DFT results

| Formula | Symmetry | Case | Theory | Remark | Result |
|---|---|---|---|---|---|
| Mg2PbSnS4 | Pmm2 | - | LDA | - | formation energy from the elements -1.01 eV per atom |
| CsNaMgO2 | C2/c | - | r²SCAN | doubtful | hole effective mass (harmonic mean over directions) 3.258 m0 |
| Ba2LaTaO6 | R-3 | biaxial ε∥ = -3%, (0001) plane | PBEsol | - | average volume per atom 15.6 Å3/atom |
| Cd2Hg2SeS2Te | Pm | -2% uniaxial strain along [010] | r²SCAN | without LO-TO splitting | highest Γ-point phonon frequency 261 cm⁻¹ |
| Pt3Cu2 | R-3m | 8 GPa | HSE06 | - | frequency of the lowest Γ-point optical mode (negative values denote imaginary frequencies) 46.91 cm⁻¹ |
| ordered Mg0.2Zn0.8Se0.2Te0.8 | R3m | - | r²SCAN | without LO-TO splitting | highest Γ-point phonon frequency 295 cm⁻¹ |
| InBiSe | P2_1/m | - | r2SCAN+D3(BJ) | - | calculated smallest valence-to-conduction band gap at the same k-point 1.286 eV |
| BaRuTe | P-6m2 | - | optB86b-vdW | - | average volume per atom 28.5 Å3/atom |
| ordered Cd0.2Hg0.8S | I-4 | - | PBEsol | - | frequency of the lowest Γ-point optical mode (negative values denote imaginary frequencies) 29.03 cm⁻¹; directionally averaged lattice thermal conductivity κL at 300 K 1.173 W m-1 K-1; κL perpendicular to c at 300 K 1.218 W m-1 K-1; κL along the c axis at 300 K 1.082 W m-1 K-1; directionally averaged lattice thermal conductivity at 300 K without isotope scattering 1.176 W m-1 K-1 |
| Sc5TiIn2N2 | I4/mmm | - | optPBE-vdW | - | electronic DOS in a window of about ±0.4 eV centered on the Fermi energy 0.564 states/eV per atom; ΔE_mix vs. Pm-3m Ti3InN and Pm-3m Sc3InN 16.53 meV atom⁻¹ |
| HgAs4Sb4S | R3m | - | PBEsol | - | average volume per atom 30.5 Å3/atom |
| YNiAuZn | R3m | biaxial ε∥ = +2.25%, (0001) plane | r²SCAN | - | cell parameter a 4.373 Å; unit cell dimension c 13.48 Å; mass density 9.144 g/cm³; average nearest-neighbor distance ⟨dNN⟩ 2.630 Å; smallest first-neighbour distance of nickel 2.534 Å; maximum first-shell bond length around nickel 3.064 Å |